DFT results

## SrGa2 [P6/mmm]
r²SCAN results
shear modulus: 37 GPa
Young's modulus: 88 GPa